Computed values

## Li<sub>2</sub>ScInS<sub>4</sub> [P222<sub>1</sub>]
MACE-MPA-0 (machine-learned potential) results
ΔH<sub>f</sub>: -1.28 eV/atom

## MgAg<sub>5</sub> [C2/m]
TM results
remark: doubtful: it includes the strain energy of another functional's geometry
ΔH<sub>f</sub>: -0.08 eV/atom

## NbMoRuCu [F-43m]
PET-OMat-S (machine-learned potential) results
ΔH<sub>f</sub>: 0.20 eV/atom

## LaCuSn<sub>2</sub> [Cmcm]
MACE-MPA-0 (machine-learned potential) results
ΔH<sub>f</sub>: -0.55 eV/atom

## Al<sub>3</sub>In<sub>3</sub>Se<sub>2</sub>S<sub>4</sub> [P1]
SOGGA results
ΔH<sub>f</sub>: -0.70 eV/atom

## Sc4Te3Se [Pm-3m], Imma order with 50% unlike pairs
WC results
remark: doubtful: it includes the strain energy of another functional's geometry
ΔH<sub>f</sub>: -1.26 eV/atom

## Rh<sub>2</sub>TiGe [Fm-3m]
vdW-DF3-opt2 results
ΔH<sub>f</sub>: -0.67 eV/atom

## Sr<sub>2</sub>PtNi<sub>3</sub> [R-3m]
WC results
ΔH<sub>f</sub>: -0.25 eV/atom